Computed values

HSE06 gives PtSn₃S₆Se₂ in P3m1, trigonal a theoretical min. direct gap of 2.149 eV.